First-principles data

| Compound | Space group | Functional | Result |
|---|---|---|---|
| HfPd6Ga | No. 123 | r2SCAN | average net Bader charge per Hf atom 1.86 e; average net Bader charge per Pd atom -0.42 e; average net Bader charge per Ga atom 0.66 e |
| NdPt3 | No. 221 | r2SCAN | EFG tensor eigenvalue Vzz for Nd 0.00 ×10²¹ V/m² |
| Ti6Ni7 | R-3m | r2SCAN | heat of formation -0.4 eV per atom |
| Sr2SnGe | P21/m | r2SCAN | N(EF) 0.33 per eV per atom |